formula	case	method	remark	reaction energy (to the separated products) [eV]
Si(001)-(2×1):H surface with SB steps of the rebonded type, bare only at the reaction site	reaction SiCl3* + H* → SiCl2* + HCl(g) (elimination from an adsorbed fragment; the group's Cl leaves with the other site's H, and its Si atom bonds to that site) at two neighbouring rebonded atoms at a step's foot (Si-SiCl3 and Si-H), 4.73 nm² cell	ωB97M-V//r2SCAN+rVV10	not checked against measurements	2.23